According to RPBE on r2SCAN+rVV10 geometries, a polar Pca2_1 Hf0.5Zr0.5O2(001) slab between the Ti faces of two TiN(111) electrodes shorted together (tFE = 10 cation layers, ordered cations, B1-TiN strained to the FE lattice, abrupt monodomain model, P vs. cubic fluorite) (remark: the same calculation in r2SCAN+rVV10 missed its lab check; includes any change in the interface's bonding) has a change in the electron barrier on polarization switching (pointing away from the electrode minus toward it) of 0.31 eV.

According to PBEsol on r2SCAN+rVV10 geometries, a short-circuited W(110)/Hf0.5Zr0.5O2(001)/W(110) capacitor with a polar Pca2_1 film (8 cation planes thick, ordered alloy, bcc W strained to fit the film, abrupt single-domain model, polarization counted from cubic fluorite, with 1 O added for each outermost cation at its top interface, at the bottom electrode) (remark: the same calculation in r2SCAN+rVV10 missed its lab check; includes any change in the interface's bonding) has a change in the electron barrier on polarization switching (pointing away from the electrode minus toward it) of -0.38 eV.